Simulation summary

## Sr2BaS3 (P-3m1)
GGA-PBEsol results
formation enthalpy: -2.2 eV atom⁻¹

## Co2CuAl (Fm-3m), on the lattice of Rh2CuAl
r2SCAN-L results
theoretical electronic band gap: 0.0 eV

## AlIn5As6 (P-4m2)
TASK results
directional harmonic mean hole mass ⟨1/m_h*⟩⁻¹: 0.139 m_0

## Li3RuLa2 (R-3m)
GGA-PBEsol results
lowest zone-center optical phonon frequency (negative if imaginary): 58.35 1/cm